DFT results

La6SbAs3P2 (C2/m, monoclinic) by hybrid DFT (HSE06) -> computed band gap with spin-orbit coupling 0.00 eV
Na2CuAs (Cmcm) by DFT (r2SCAN) -> mean Bader charge (Na) 0.81 e, mean Bader charge (Cu) -0.19 e, mean Bader charge (As) -1.43 e
Hf4SnC3 (hafnium tin carbide) (P63/mmc, hexagonal) by DFT (r2SCAN) -> volume 14.9 Å³/atom
Sc6MoO12 (R-3) by hybrid DFT (HSE06) -> computed least direct gap 3.93 eV, computed band gap with spin-orbit coupling 3.79 eV
intermetallic Zr2FeRh (Fm-3m, cubic) by DFT (r2SCAN) -> nearest neighbours (Zr–Fe) 2.81 Å, nearest neighbours (Zr–Rh) 2.81 Å
BaSrGeO4 (P212121) by DFT (r2SCAN) -> quadrupole coupling size (Sr) 31.3 MHz, highest NQR line (Sr) 5.08 MHz, field gradient Vzz (Ge) -3.23 ×10²¹ V/m², field gradient's asymmetry (Ge) 0.29, quadrupole coupling size (Ge) 15.3 MHz, highest NQR line (Ge) 2.54 MHz
ordered Mg0.75Zn0.25Ga (C2/m, monoclinic) by DFT (r2SCAN) -> mean Bader charge (Mg) 1.53 e, mean Bader charge (Zn) -0.84 e, mean Bader charge (Ga) -0.94 e
Pd8Au (I4/mmm) by DFT (r2SCAN) -> magnetic moment 0.27 μB/atom
MnPdRhO6 (manganese palladium rhodium oxide) (P-31c, trigonal) by hybrid DFT (HSE06) -> computed band gap 0.92 eV
NiIr7 (Fm-3m) by DFT (r2SCAN) -> magnetic moment 0.32 μB/atom
SrRh12Si6 (R-3m) by DFT (r2SCAN) -> bulk modulus 169 GPa
SbSe (P-3m1, trigonal) by r²SCAN+rVV10 -> colour CIELAB (L*) 82, colour CIELAB (a*) -2, colour CIELAB (b*) -2, colour CIELAB (C*) 3
CuZnMo2O8 (copper zinc molybdenum oxide) (P1, triclinic) by DFT (r2SCAN) -> energy above hull 16 meV/atom, cohesive energy 5.08 eV/atom, density 4.34 g/cm³
Nb2AuGa3 (P63/mmc) by DFT (r2SCAN) -> quadrupole coupling size (Ga) 12.3 MHz, highest NQR line (Ga) 6.44 MHz
CuSbTe3 (P21/m, monoclinic) by r²SCAN+rVV10 -> absorption of a small sphere in water (400 to 700 nm) 14 μm²/μm³, absorption of a small sphere in water (700 to 1350 nm) 4.8 μm²/μm³
FrSm2CuS4 (Cmcm) by r²SCAN+rVV10 -> electron effective mass 0.61 m_e